DFT results

Within r²SCAN+rVV10 with HSE06 band edges, a cubic LaSn3 (100)/cubic Cu3TaS4 (100) Schottky contact (remark: this method failed a lab check: a barrier's change between two metals on one substrate) is found to have an electron barrier height of 0.62 eV and a hole barrier height of 2.22 eV.
a hexagonal NbAu2 (11-20)/cubic ZrOS (110) Schottky contact was studied in r²SCAN+rVV10 with HSE06 band edges (remark: this method failed a lab check: a barrier's change between two metals on one substrate), where its electron barrier height equals 0.92 eV and its hole barrier height equals 2.56 eV.
Within r²SCAN with HSE06 band edges, an ErSi contact to O-terminated diamond (110) (remark: this method failed its lab check; 4f levels left out) is found to have an electron barrier height of 2.68 eV and a hole barrier height of 2.62 eV.
Within r²SCAN+rVV10 with HSE06 band edges, a rutile-type IrO2 (110)/tetragonal SnO2 (100) Schottky contact (remark: this method failed a lab check: a barrier's change between two metals on one substrate) is found to have an electron barrier height of 0.36 eV and a hole barrier height of 2.49 eV.
a hexagonal Ru (10-11)/monoclinic TaON (100) Schottky contact was studied in r²SCAN+rVV10 with HSE06 band edges (remark: this method failed a lab check: a barrier's change between two metals on one substrate), where its electron barrier height equals 0.69 eV and its hole barrier height equals 2.39 eV.
1L-arsenene supported on VS2 was studied in r²SCAN+rVV10 with HSE06 band edges (remark: this method failed a lab check: a barrier's change between two contacts, against spectra), where its electron barrier height equals 1.57 eV and its hole barrier height equals 0.535 eV.
Within r²SCAN+rVV10 with HSE06 band edges, P-6m2 WC(10-10) on I-42d ZnGeAs2(100) (remark: this method failed a lab check: a barrier's change between two metals on one substrate) is found to have an electron barrier height of 0.58 eV and a hole barrier height of 0.44 eV.
Within r²SCAN+rVV10 with HSE06 band edges, Au (111) bonded to rutile-type ZnF2 (110) is found to have an electron barrier height of 1.49 eV.
a cubic LaSe (100)/cubic GaP (100) Schottky contact was studied in r²SCAN+rVV10 with HSE06 band edges (remark: this method failed a lab check: a barrier's change between two metals on one substrate), where its electron barrier height equals 1.11 eV and its hole barrier height equals 1.10 eV.
a cubic SrHg (100)/hexagonal ZnS (10-10) [4H polytype] Schottky contact was studied in r²SCAN+rVV10 with HSE06 band edges (remark: this method failed a lab check: a barrier's change between two metals on one substrate), where its electron barrier height equals 1.23 eV and its hole barrier height equals 2.21 eV.
a tetragonal WSi2 (001)/cubic NaBr (100) Schottky contact was studied in r²SCAN+rVV10 with HSE06 band edges (remark: this method failed a lab check: a barrier's change between two metals on one substrate), where its electron barrier height equals 2.34 eV and its hole barrier height equals 3.00 eV.
a HfB2 contact to Si (111) was studied in r²SCAN with HSE06 band edges (remark: this method failed its lab check), where its electron barrier height equals 0.47 eV and its hole barrier height equals 0.65 eV.